{"compound": "orthorhombic In2Pt8Ni3Fe3", "space_group": "Fmm2, #42", "method": "DFT-HSE06", "remark": "doubtful: it includes the strain energy of another functional's geometry", "energy of mixing from Fe3Pt4In and Ni3Pt4In in the Pmmm structure [meV/atom]": -40.90}